DFT results

| Crystal | Symmetry | System | Functional | V/N [Å³ per atom] |
|---|---|---|---|---|
| Zr2RhAu3 | P4mm | - | r2SCAN | 18 |
| Lu2GeO5 | C2/c | - | r2SCAN | 14 |
| intermetallic Li6AuIn | R-3m, #166 | - | r²SCAN+rVV10 | 17 |
| CuAlGeSe4 | I-4, #82 | - | HSE06 | 24 |
| Ba4H6O | P63mc | - | r2SCAN | 21 |
| CaPb2TeO6 | R-3, #148 | - | r²SCAN+rVV10 | 14 |
| NiPd3Sb2 (nickel palladium antimonide) | Cmc2_1, #36 | - | r2SCAN | 17 |
| ScInS2 (scandium indium sulfide) | P6_3/mmc, #194 | - | r2SCAN | 23 |
| CuMg15S16 (copper magnesium sulfide) | I4/mmm, #139 | - | r²SCANh | 18 |
| ordered Sr0.25Ca0.75Si | Pmm2, #25 | - | r2SCAN | 25 |
| Ag2HgSnTe2S2 | C2 | - | r2SCAN | 29 |
| ordered Cd0.8Zn0.2Te | I-4, #82 | - | r2SCAN | 34 |
| ZrTi(SO4)4 | P-3 | no spin | r²SCANh | 13 |
| MnFe7(PO4)8 | Pm, #6 | - | r²SCAN+U | 11 |
| Li3Ta7O19 (lithium tantalum oxide) | P6_3/m, #176 | - | HSE06 | 12 |
| GaOF | Pnma, #62 | - | r2SCAN | 11 |
| Ba4ZnO (barium zinc oxide) | Cmcm, #63 | - | r2SCAN | 45 |
| Nd2Ni2In | P4/mbm | - | r2SCAN | 22 |
| W6Fe7 | R-3m | - | r2SCAN | 13 |
| SrTm2S4 (strontium thulium sulfide) | Pnma, #62 | - | r2SCAN | 24 |
| Ag6PdF12 | R-3 | - | r2SCAN | 15 |
| Sr6LaCr(BO3)6 | R-3, #148 | - | HSE06 | 13 |
| Cu2BeGeTe4 | I-42m | - | r²SCAN+rVV10 | 25 |
| intermetallic Zr2TcAu | Fm-3m, #225 | - | r2SCAN | 19 |